Computed values

rev-vdW-DF2 gives Cl$_{2}$I$_{2}$Ta (Immm, orthorhombic) (under +6.75% shear between [010] and [100]) an energy relative to the unstrained cell of 3.689 meV/atom and a shear stress of 0.555 GPa.

Stillinger-Weber (force field) gives S$_{7}$SeZn$_{8}$ (P3m1, trigonal) (+3% strain applied along the [0001] axis) an energy relative to the unstrained cell of 3.992 meV/atom and a uniaxial stress, positive in tension of 2.126 GPa.

MACE-MPA-0 (machine-learned potential) gives TeZn ((001) biaxial strain, ε = -0.75%) an energy relative to the unstrained cell of 0.582 meV/atom and a mean in-plane stress, positive in tension of -0.418 GPa.

SevenNet-0 (machine-learned potential) predicts that ordered HgSe₀.₂₅Te₀.₅S₀.₂₅ (Aem2, orthorhombic) ((001) in-plane biaxial strain of -0.75%) has an energy relative to the unstrained cell of 0.250 meV/atom and a mean in-plane stress, positive in tension of -0.165 GPa.

PET-OMat-S (machine-learned potential) gives Li$_{2}$Pd$_{7}$Pt$_{7}$ (Cm, monoclinic) ((010) biaxial strain, ε = -1.6%) an energy relative to the unstrained cell of 6.485 meV/atom and a mean in-plane stress, positive in tension of -4.387 GPa.

PET-OMat-S (machine-learned potential) gives GeMg$_{2}$N$_{4}$Si (Pc, monoclinic) (uniaxially strained by +1.5% along [010], zero transverse strain) an energy relative to the unstrained cell of 2.132 meV/atom and a uniaxial stress, positive in tension of 4.045 GPa.

r2SCAN predicts that CdZnSeTe (R3m) (+2.4% biaxial strain in the (10-10) plane, other dimensions held) has an energy relative to the unstrained cell of 11.23 meV/atom and a mean in-plane stress, positive in tension of 2.470 GPa.

PET-OMat-S (machine-learned potential) predicts that Pb$_{5}$S$_{2}$Se$_{3}$ (R$\bar{3}$m, rhombohedral) (+1% strain applied along the [11$\bar{2}$0] axis) has an energy relative to the unstrained cell of 0.386 meV/atom and a uniaxial stress, positive in tension of 0.449 GPa.

SevenNet-0 (machine-learned potential) gives Al$_{2}$Au$_{3}$Cu$_{2}$Pd$_{2}$ (P3m1, trigonal) (uniaxially strained by +1.5% along [0001], zero transverse strain) an energy relative to the unstrained cell of 1.709 meV/atom and a uniaxial stress, positive in tension of 2.328 GPa.

SevenNet-0 (machine-learned potential) predicts that HfO$_{6}$SnZn$_{2}$ (R3, rhombohedral) (+2.4% biaxial strain in (11$\bar{2}$0), no Poisson relaxation) has an energy relative to the unstrained cell of 14.09 meV/atom and a mean in-plane stress, positive in tension of 6.574 GPa.

PBEsol gives BrCs$_{3}$I$_{2}$ (I4/mmm, tetragonal) ((001) biaxial strain, ε = -1.5%) an energy relative to the unstrained cell of 2.325 meV/atom and a mean in-plane stress, positive in tension of -0.472 GPa.

LDA gives GeBi3SbS7 (P3m1) (-2% biaxial strain in the (0001) plane) an energy relative to the unstrained cell of 6.548 meV/atom and a mean in-plane stress, positive in tension of -2.313 GPa.

PET-OMAD-S (machine-learned potential) predicts that AuCuSn$_{2}$ (C2/m, monoclinic) (uniaxially strained by -3% along [001], zero transverse strain) has an energy relative to the unstrained cell of 9.527 meV/atom and a uniaxial stress, positive in tension of -5.337 GPa.

Tersoff (force field) gives CSi$_{7}$ (Pm, monoclinic) (-3% strain applied along the [100] axis) an energy relative to the unstrained cell of 10.14 meV/atom and a uniaxial stress, positive in tension of -6.373 GPa.

CHGNet 0.3.0 (machine-learned potential) predicts that F$_{3}$HgRb (Pm$\bar{3}$m, cubic) ((001) biaxial strain, ε = +2%) has an energy relative to the unstrained cell of 3.316 meV/atom and a mean in-plane stress, positive in tension of 1.446 GPa.

EAM (force field) gives CoFe$_{3}$Ni$_{8}$ (P2/m, monoclinic) (+1.5% strain applied along the [001] axis) an energy relative to the unstrained cell of 1.037 meV/atom and a uniaxial stress, positive in tension of 1.993 GPa.